[r²SCAN] monoclinic AlBNP [Cm]: density of states within about 0.2 eV of the Fermi level = 0.088 states/eV per atom
[PBE] monoclinic CuAl3 [C2/m], ε_[100] = +2.4%, uniaxial: density of states within about 0.2 eV of the Fermi level = 0.353 states/eV per atom
[PBE] tetragonal TiNiCuZn [P4mm]: density of states within about 0.2 eV of the Fermi level = 0.744 states/eV per atom, mean Fermi velocity = 3.045 10⁵ m/s
[LDA] rhombohedral Mn3FeSi4 [R3]: density of states within about 0.2 eV of the Fermi level = 1.018 states/eV per atom